Simulation summary

Ga2NiTa (space group #139)
functional: DFT-PBE
density of states within about 0.2 eV of the Fermi level: 1.152 states/eV per atom
mean Fermi velocity: 2.273 10⁵ m/s

Ba2O6TaTi (space group #225)
functional: LDA (VWN)
density of states within about 0.2 eV of the Fermi level: 0.233 states/eV per atom

molybdenum (space group #191)
functional: optB88-vdW
density of states within about 0.2 eV of the Fermi level: 1.275 states/eV per atom
mean Fermi velocity: 4.370 10⁵ m/s

Au3Cd (space group P63/mmc)
functional: revPBE+D3(BJ)
remark: doubtful
density of states within about 0.2 eV of the Fermi level: 0.231 states/eV per atom

Ag3Sb (space group #59)
functional: DFT (r2SCAN)
density of states within about 0.2 eV of the Fermi level: 0.209 states/eV per atom

AuMnNi2 (space group #25)
functional: LDA (VWN)
density of states within about 0.2 eV of the Fermi level: 0.987 states/eV per atom
mean Fermi velocity: 2.332 10⁵ m/s
spin polarisation near the Fermi level: -42.78 %
largest spin moment on one atom: 3.394 μB

CGeSi2 (space group #8)
functional: DFT-PBE
remark: doubtful: the k-mesh, or the interpolation on it, may be too coarse
density of states within about 0.2 eV of the Fermi level: 0.135 states/eV per atom

C2VZr (space group #123)
functional: DFT-PBEsol
density of states within about 0.2 eV of the Fermi level: 0.471 states/eV per atom
mean Fermi velocity: 4.021 10⁵ m/s
shear modulus (Hill average): 181.3 GPa
Young's modulus (Hill average): 440.8 GPa
elastic constant C11: 489.4 GPa
elastic constant C12: 167.7 GPa

FeCo2Ni (space group P4/mmm)
functional: DFT (r2SCAN)
density of states within about 0.2 eV of the Fermi level: 0.693 states/eV per atom
mean Fermi velocity: 4.101 10⁵ m/s
spin polarisation near the Fermi level: -64.09 %
largest spin moment on one atom: 2.910 μB

Bi2Ni (space group #157), in the PtBi2 lattice
functional: WC
remark: doubtful
density of states within about 0.2 eV of the Fermi level: 0.544 states/eV per atom

As2MgMn (space group #160)
functional: DFT-PBE
density of states within about 0.2 eV of the Fermi level: 0.345 states/eV per atom
mean Fermi velocity: 4.484 10⁵ m/s
spin polarisation near the Fermi level: 98.77 %
largest spin moment on one atom: 3.181 μB

Cu3PTe4 (space group #121)
functional: WC
density of states within about 0.2 eV of the Fermi level: 0.254 states/eV per atom

CNbSiTi (space group #160)
functional: revTPSS
density of states within about 0.2 eV of the Fermi level: 0.601 states/eV per atom
mean Fermi velocity: 4.195 10⁵ m/s

cobalt monoaluminide (space group #194)
functional: DFT-PBE
density of states within about 0.2 eV of the Fermi level: 0.815 states/eV per atom
mean Fermi velocity: 3.473 10⁵ m/s
spin polarisation near the Fermi level: -37.44 %
largest spin moment on one atom: 0.681 μB
Drude plasma energy (mean over directions): 5.319 eV
Drude plasma energy (in the basal plane): 4.275 eV

half-Heusler BiDyPt
functional: TPSS
density of states within about 0.2 eV of the Fermi level: 2.554 states/eV per atom
mean Fermi velocity: 0.523 10⁵ m/s
spin polarisation near the Fermi level: -93.34 %
largest spin moment on one atom: 4.586 μB

GeInP (space group #194)
functional: DFT-PBE
remark: doubtful: it relaxed to a cell whose proportions differ from the given one's by over 8%
density of states within about 0.2 eV of the Fermi level: 0.412 states/eV per atom

RuMo4 (space group I4/mmm)
functional: DFT-PBE
density of states within about 0.2 eV of the Fermi level: 0.850 states/eV per atom

HfMoSeTe3 (space group #156), (0001) in-plane biaxial strain of -1%
functional: DFT (LDA)
density of states within about 0.2 eV of the Fermi level: 0.364 states/eV per atom

CInV2 (space group #194)
functional: DFT-PBEsol
density of states within about 0.2 eV of the Fermi level: 0.621 states/eV per atom

Li3Ag (space group Fm-3m)
functional: DFT-PBEsol
density of states within about 0.2 eV of the Fermi level: 0.374 states/eV per atom
mean Fermi velocity: 7.470 10⁵ m/s
shear modulus (Hill average): 8.28 GPa
Young's modulus (Hill average): 22.62 GPa
energy relative to the P63/mmc structure: -5.74 meV/atom
Poisson's ratio (Hill average): 0.367

tetrairon mononitride (space group #221)
functional: revPBE
density of states within about 0.2 eV of the Fermi level: 1.278 states/eV per atom
spin polarisation near the Fermi level: -34.98 %
largest spin moment on one atom: 2.925 μB
expt.: ordered moment = 2 μB (perovskite type, for Fe, Fe(f) site)

ZrTaPtZn (space group P4mm)
functional: DFT-PBE
density of states within about 0.2 eV of the Fermi level: 0.954 states/eV per atom
mean Fermi velocity: 3.695 10⁵ m/s

CaPb2Ti2 (space group #129)
functional: SCAN
density of states within about 0.2 eV of the Fermi level: 1.356 states/eV per atom

C4Nb2TaTi (space group #10), uniaxial [010] strain of +3.6%, laterally clamped
functional: r²SCAN+rVV10
density of states within about 0.2 eV of the Fermi level: 0.345 states/eV per atom
energy relative to the unstrained cell: 24.43 meV/atom
uniaxial stress, positive in tension: 18.88 GPa

CHfN2Ti2 (space group #71)
functional: DFT (LDA)
density of states within about 0.2 eV of the Fermi level: 0.336 states/eV per atom

LiScCu2O4 (space group P4/mmm)
functional: DFT-PBE
density of states within about 0.2 eV of the Fermi level: 0.205 states/eV per atom

Pt2STe, 2D sheet, ε = +1% along the shortest lattice translation, zero transverse strain
functional: DFT (LDA)
density of states within about 0.2 eV of the Fermi level: 0.557 states/eV per atom
energy relative to the unstrained cell: 0.584 meV/atom
uniaxial stress, positive in tension: 0.667 N/m

Co2CuNi (space group #160)
functional: AM05
density of states within about 0.2 eV of the Fermi level: 0.883 states/eV per atom
mean Fermi velocity: 3.222 10⁵ m/s
spin polarisation near the Fermi level: -59.03 %
largest spin moment on one atom: 1.571 μB

C4CrTi2V (space group #12), (100) in-plane biaxial strain of -1.6%
functional: DFT (LDA)
density of states within about 0.2 eV of the Fermi level: 0.436 states/eV per atom

CoNiPt (space group #44)
functional: DFT (LDA)
density of states within about 0.2 eV of the Fermi level: 1.028 states/eV per atom
mean Fermi velocity: 3.036 10⁵ m/s
spin polarisation near the Fermi level: -61.81 %
largest spin moment on one atom: 1.793 μB

Cu2Sc (space group #139)
functional: DFT (LDA)
density of states within about 0.2 eV of the Fermi level: 0.362 states/eV per atom
mean Fermi velocity: 5.176 10⁵ m/s

Fe7Ni (space group #187), -1% strain applied along the [0001] axis
functional: DFT-PBEsol
density of states within about 0.2 eV of the Fermi level: 1.235 states/eV per atom
spin polarisation near the Fermi level: -4.63 %
largest spin moment on one atom: 0.874 μB
energy relative to the unstrained cell: 1.525 meV/atom
uniaxial stress, positive in tension: -4.635 GPa